Within HISS, V_O with 2 added H near the a-SiO2/a-InGaZnO4 interface (distance from interface 1 into the amorphous SiO2: 1.6 Å) (remark: one site in one model; the passivant doesn't stay bonded at the defect; includes a wider rearrangement of the stack; its depth differs with its charge; not checked against measurements) is found to have a binding energy (positive if bound) relative to 2 free H atoms (Fermi level at the VBM of amorphous InGaZnO4) of 11.27 eV and a binding energy (positive if bound) relative to 2 free H atoms (Fermi level at mid-gap of amorphous InGaZnO4) of 7.72 eV.
an O vacancy with added 2 H near the interface of amorphous Al2O3 on amorphous InGa3Zn2O8 (0.3 Å into the amorphous InGa3Zn2O8 from interface 1) was studied in DFT-HSE06 (remark: one site in one model; includes a wider rearrangement of the stack; a lower structure may be missing; the passivant doesn't stay bonded at the defect; a nearby site is lower; a lower state of another sort isn't counted; an unsure charge correction; its depth differs with its charge; not checked against measurements), where its binding energy (positive if bound) relative to 2 free H atoms (Fermi level at the VBM of amorphous InGa3Zn2O8) equals 9.00 eV and its binding energy (positive if bound) relative to 2 free H atoms (Fermi level at mid-gap of amorphous InGa3Zn2O8) equals 6.14 eV.